Simulation summary

orthorhombic CrPO₂S₂ [Cmmm] by GGA-PBE => density of states within about 0.2 eV of the Fermi energy 0.317 states/eV per atom, spin polarisation in the vicinity of the Fermi level 53.45 %, largest local magnetic moment (spin contribution) 2.938 Bohr magnetons
hexagonal CrMoN₂ [P6₃/mmc], under biaxial strain of +3.6% in the (0001) plane, other dimensions fixed by GGA-PBEsol => density of states within about 0.2 eV of the Fermi energy 0.687 states/eV per atom, energy relative to the unstrained structure 54.14 meV/atom, average in-plane stress (tensile positive) 25.28 GPa
rhombohedral PtNiSi₄ [R3̄m], pressurized to 2.5 GPa by WC => density of states within about 0.2 eV of the Fermi energy 0.321 states/eV per atom
C15 SrPd₂ by r2SCAN+rVV10 => density of states within about 0.2 eV of the Fermi energy 0.381 states/eV per atom
tetragonal Fe₂Pt₂Co₃ [I4/mmm], under biaxial strain of +3% in the (100) plane, other dimensions fixed by GGA-PBE => density of states within about 0.2 eV of the Fermi energy 1.118 states/eV per atom, spin polarisation in the vicinity of the Fermi level -68.42 %, largest local magnetic moment (spin contribution) 2.850 Bohr magnetons, energy relative to the unstrained structure 29.68 meV/atom, average in-plane stress (tensile positive) 11.79 GPa
face-centered cubic Ru, pressurized to 4 GPa by GGA-PBE => density of states within about 0.2 eV of the Fermi energy 1.093 states/eV per atom, enthalpy relative to hcp 120.5 meV/atom, shear modulus (VRH average) 193.0 GPa, polycrystalline Young's modulus (Hill) 484.6 GPa; vs expt.: Ru (P63/mmc) at ambient pressure: shear modulus = 172.7 GPa, Young's modulus = 431.49 GPa (polycrystal, 298 K)
cubic Te [Pm3̄m], pressurized to 1.5 GPa by r²SCAN => density of states within about 0.2 eV of the Fermi energy 0.548 states/eV per atom
orthorhombic PtSi [Pnma] by LDA (VWN) => density of states within about 0.2 eV of the Fermi energy 0.232 states/eV per atom
tetragonal WMoO₆ [P4/mmm], pressurized to 4 GPa by GGA-PBEsol (remark: doubtful) => density of states within about 0.2 eV of the Fermi energy 0.081 states/eV per atom
bcc Zr by r²SCAN => density of states within about 0.2 eV of the Fermi energy 1.606 states/eV per atom
hexagonal Sb [P6₃/mmc] by PBE+D3 (remark: doubtful) => density of states within about 0.2 eV of the Fermi energy 0.454 states/eV per atom, relative energy E_rel (reference: Pm3̄m structure) 117.9 meV/atom
hexagonal WReS₄ [P6̄m2], pressurized to 4.5 GPa by LDA (VWN) => density of states within about 0.2 eV of the Fermi energy 0.516 states/eV per atom, largest local magnetic moment (spin contribution) 0.000 Bohr magnetons
fcc Pt, pressurized to 10 GPa by GGA-PBE => density of states within about 0.2 eV of the Fermi energy 1.790 states/eV per atom, average Fermi velocity 4.248 10⁵ m/s
MgHgSe2 [P4/mmm], at 1.5 GPa by r²SCAN => density of states within about 0.2 eV of the Fermi energy 0.237 states/eV per atom, average Fermi velocity 5.921 10⁵ m/s
monoclinic TiZrTe₄ [P2/m], pressurized to 4 GPa by PBE+D3(BJ) => density of states within about 0.2 eV of the Fermi energy 0.396 states/eV per atom
hexagonal Co₂PBi [P6̄m2] by r²SCAN => density of states within about 0.2 eV of the Fermi energy 0.387 states/eV per atom, average Fermi velocity 5.291 10⁵ m/s